DFT results

compound, system, functional, remark, result
pristine (100) surface of TiN, "bis(ethylcyclopentadienyl)ruthenium adsorbed on a full inhibitor layer of octylphosphonic acid (bound by OctPO3H2 → PC8H18O3* + ½ H2; 5.0 per nm²), less one molecule per cell,, 1.78 nm² cell", optB88-vdW//r2SCAN+rVV10, not checked against measurements; its electronic state is in doubt, "adsorption energy for molecular (undissociated) adsorption, negative if favorable -0.74 eV"
a-SiO2 (4.1 OH/nm²), "reaction O-[C3H9Si]* + Co(iPr-amd)2 → O-Co(iPr-amd)* + [C3H9Si]iPr-amd (Co(iPr-amd)2 = bis(N,N'-diisopropylacetamidinato)cobalt) at a full inhibitor layer of (dimethylamino)trimethylsilane (bound by SiMe3(NMe2) + H* → SiC3H9* + C2H7N; 2.8 per nm²), less one molecule per cell,, 1.45 nm² cell, gas at 10 Pa", transition-state theory on optB88-vdW//r2SCAN+rVV10, not checked against measurements; a higher saddle may lie on the way; an unconfirmed saddle; one patch of a glass that a learned potential made; the slab has a lower form; with estimated vibrations, log10(k/s⁻¹) from the adsorbed state at 250 °C -21.8
unpassivated a-HfO2 slab without adsorbates, "reaction [C6H6N]* + MoO2Cl2 → Cl* + [C6H6N]MoO2Cl at a full inhibitor layer of aniline (bound by aniline → C6H6N* + H*; 1.7 per nm²), 1.19 nm² cell, gas at 10 Pa", transition-state theory on optB88-vdW//r2SCAN+rVV10, not checked against measurements; one patch of a glass that a learned potential made; with estimated vibrations, Arrhenius activation energy for product desorption into the gas phase at 400 °C 0.71 eV; log10 of the rate coefficient for desorption of the gaseous product in s⁻¹ at 400 °C 12.7
(0001)-oriented Ru with a (2×2) superstructure of hcp-bound O (one O per four surface Ru atoms), "reaction MoO2Cl2 → MoO2Cl* + Cl* at a full inhibitor layer of (dimethylamino)trimethylsilane (bound by SiMe3(NMe2) → SiC3H9* + C2H6N*; 1.1 per nm²), less one molecule per cell,, 1.76 nm² cell, gas at 10 Pa", transition-state theory on rev-vdW-DF2//r2SCAN+rVV10, not checked against measurements; an upper limit; with estimated vibrations, "log10 of the site-normalized net reaction rate in s⁻¹ at 250 °C, with competing channels neglected 4.2; log10 of the site-normalized net reaction rate in s⁻¹ at 400 °C, with competing channels neglected 4.2; log10 of the site-normalized net reaction rate in s⁻¹ at 550 °C, with competing channels neglected 3.8"
clean W(110) surface, "reaction MoCl5 → MoCl4* + Cl* at a full inhibitor layer of 1,2-ethanedithiol (bound by ethanedithiol → C2H5S2* + ½ H2; 3.4 per nm²), less one molecule per cell,, 1.48 nm² cell, gas at 10 Pa", transition-state theory on r2SCAN+rVV10, "not checked against measurements; an unconfirmed saddle; other bonds change too; the inhibitors move aside, over an unknown barrier; the product can fall back, so it assumes a further step that takes 1 s; with estimated vibrations", "log10 of the site-normalized net reaction rate in s⁻¹ at 250 °C, with competing channels neglected 2.8; log10 of the site-normalized net reaction rate in s⁻¹ at 400 °C, with competing channels neglected 2.4; log10 of the site-normalized net reaction rate in s⁻¹ at 550 °C, with competing channels neglected 2.1"
clean Cu(110) surface, "tetrakis(dimethylamido)hafnium adsorbed on a full inhibitor layer of aniline (bound by aniline → C6H6N* + ½ H2; 3.7 per nm²), less one molecule per cell,, 1.08 nm² cell", r2SCAN+rVV10, -, "minimum N(molecule)–Cu(surface) distance 2.10 Å; shortest Hf–N distance between the molecule and an inhibitor (Hf in the molecule, N in the inhibitor) 2.41 Å; Δz of the precursor's Hf from the undisturbed layer's top heavy atom, positive above it -1.4 Å; net Bader charge on the adsorbed molecule 0.08 e"